According to harmonic transition-state theory on r2SCAN+rVV10//rev-vdW-DF2, the reaction CH3CH2C(O)CHCHCHCH* + O* → CH3CH2C(O)CHCHCCH* + OH* on Mo(110) (remark: the same calculation in rev-vdW-DF2 missed its lab check on barriers) has a log10 of the forward rate constant in s⁻¹ at 200 °C, per site at unit coverages of -3.3, a log10 of the forward rate constant in s⁻¹ at 300 °C, per site at unit coverages of -0.4, a log10 of the forward rate constant in s⁻¹ at 400 °C, per site at unit coverages of 1.7 and a log10 of the reverse rate constant in s⁻¹ at 300 °C, per site at unit coverages of 3.5.
At the harmonic transition-state theory on RPBE//rev-vdW-DF2 level, the elementary step CH$_3$OH* → CH$_3$O* + H* on EtCp-covered Ru(0001) (1.3 EtCp nm⁻²) (surface cell area 1.59 nm²) shows a log10 k$_f$(200 °C) in s⁻¹ of 5.4, a log10 k$_f$(300 °C) in s⁻¹ of 6.6, a log10 k$_f$(400 °C) in s⁻¹ of 7.5 and a log10 of the reverse rate constant in s⁻¹ at 300 °C, per site at unit coverages of 6.0.
According to harmonic transition-state theory on rev-vdW-DF2, the reaction cyclo[C(CH2)CHCHCHCH]* + O* → cyclo[C(CH)CHCHCHCH]* + OH* on Ir(111) (remark: this method missed its lab check on barriers) has a log10 of the forward rate constant in s⁻¹ at 200 °C, per site at unit coverages of -1.9, a log10 of the forward rate constant in s⁻¹ at 300 °C, per site at unit coverages of 0.7, a log10 of the forward rate constant in s⁻¹ at 400 °C, per site at unit coverages of 2.6 and a log10 of the reverse rate constant in s⁻¹ at 300 °C, per site at unit coverages of 7.9.
At the harmonic transition-state theory on RPBE//rev-vdW-DF2 level, RhCl(CO)$_2$* dissociation to Rh(CO)$_2$* + Cl* on B/Rh(111) with 23.8 B atoms/nm² (surface cell area 1.01 nm²) (remark: the surface itself rearranges; an adsorbed state may be short-lived; it may split as it lands; the layer has a lower arrangement that the search missed; the barrier may be too high, as the path starts above the reactants' lowest state; the saddle has no imaginary mode on a rigid slab; the layer rearranges into a lower form than its reference; may be too fast, as any rise to the separated fragments isn't counted) shows a log10 k$_f$(200 °C) in s⁻¹ of 12.4, a log10 k$_f$(300 °C) in s⁻¹ of 12.4 and a log10 k$_f$(400 °C) in s⁻¹ of 12.4.